Calculated properties

With GGA-PBE, we obtain for NaNi2SbO6 (R3) a magnetic moment per atom of 0.0 Bohr magnetons per atom.
With r²SCAN, we obtain for Mn3Fe3Si2P (P-62m) a largest local moment of 3.13 μB, a μ_0M_s of 1.54 T, an unsigned degree of spin polarisation at EF of 54 % and an energy of the lowest non-ferromagnetic order relative to the ferromagnetic state of 106 meV per magnetic atom.
Calculations on TiVSb (I4/mmm) with GGA-PBE yield a bulk modulus K of 117 GPa.
Calculations on the silver gold sulfide AgAuS (P4122) with r²SCAN yield a magnetic moment per atom of 0.0 Bohr magnetons per atom.